First-principles data

r2SCAN ΔSCF on r2SCAN+rVV10 geometries predicts that a surface Zn atom (bonded to 3 O, and to O of the adsorbate; 2.7 Å below the adsorbate-free surface's top heavy atom) beside intact adsorbed H2O2 on bare a-InGaZnO<sub>4</sub> surface (coverage = 0.86/nm2) (remark: its lab check passed, but had no case like this; one small patch, and a learned potential made the glass; at best metastable, as a reacted form is lower) has a XPS chemical shift of Zn 2p3/2 from the substrate component of 0.10 eV, an initial-state part of BE(Zn 2p3/2) − BE(substrate Zn 2p3/2) of -0.12 eV and a final-state (screening) contribution to the Zn 2p3/2 binding energy shift from the substrate line of 0.22 eV.
r2SCAN ΔSCF on r2SCAN+rVV10 geometries predicts that a surface Zn atom (bonded to 4 O; 1.3 Å below the adsorbate-free surface's top heavy atom; one of 3 alike) beside reacted GaMe3 (split into C2H6Ga (on O) and CH3 (on Zn)) on hydroxylated (0001) slab of wurtzite ZnO (bridging OH: 5.6 nm⁻²) (coverage = 0.92/nm2) (remark: its lab check passed, but had no case like this; the slab has an unscreened polarization field; the slab's own field lowers the top's lines by roughly 0.2 eV against the substrate's; other products may be lower) has a XPS chemical shift of Zn 2p3/2 from the substrate component of 0.63 eV and an initial-state part of BE(Zn 2p3/2) − BE(substrate Zn 2p3/2) of 0.45 eV.